Calculated properties

compound & system & theory & remark & per-cell infrared absorption intensity for light polarized normal to the surface [km/mol] \\
\hline
β-Si$_3$N$_4$(0001) surface terminated with 6.0 NH$_2$ and 6.0 NH per nm² & band of the symmetric Si-Cl stretch of Cl bonded to Si (mixed with the skeletal bend at SiH bonded to two Cl and N; one mode per cell) at the reacting site after the step N-H* + SiHCl3 → N-SiHCl2* + HCl, A$_{cell}$ = 1.5 nm² & r2SCAN+rVV10 & not checked against measurements; the product may have lower forms; less sure, as it couples to atoms that were held & 17 \\
α-cristobalite SiO$_2$(101) with a trimethylsiloxy grafting density of 2.4 nm⁻² and 2.4 OH groups per nm² & band of the bend of OH bonded to Si (mixed with the rock of CH3 bonded to Si; 2 modes per cell), A$_{cell}$ = 1.6 nm² & DFT-PBEsol & not checked against measurements; one of several forms of this termination; less sure, as it couples to atoms that were held & 25 \\
amorphous InGaZnO$_4$ with a surface OH density of 6.9 nm⁻² & band of the rock of CH3 bonded to Al (the higher in wavenumber of 2 such; 2 modes per cell) at the reacting site after the step O-H* + AlMe3 → O-AlMe2* + CH4, A$_{cell}$ = 1.2 nm² & DFT-PBEsol & not checked against measurements; one small patch, and a learned potential made the glass; the product may have lower forms & 25 \\
Ru(0001), with a quarter layer of O in hcp hollows (2×2) & band of the C-C stretch of CH bonded to two C and Pt (mixed with the bend of CH bonded to two C and Pt; antisymmetric deformation of CH3 bonded to Pt; the highest in wavenumber of 4 such; one mode per cell) at the reacting site after the step Pt(MeCp)Me3 → C9H15Pt* + H* (Pt(MeCp)Me3 dissociates at a C-H bond of the ring's methyl), 1.0 nm² cell & DFT-PBEsol & not checked against measurements; the product may have lower forms & 0.1 \\